First-principles data

| Formula | Space group | Method | Remark | CBM effective mass [m_0] |
|---|---|---|---|---|
| ReSeTe | P-1, triclinic | rVV10 | doubtful | 1.90 |
| Li2TeI6 | R-3 | r2SCAN+D3(BJ) | - | 1.34 |